| compound | space group | case | functional | average transverse strain [%] |
|---|---|---|---|---|
| rhombohedral Ru2Co2NiSi10 | R3m | [0001] axis strained uniaxially by +1.5% | GGA-PBE | -0.449 |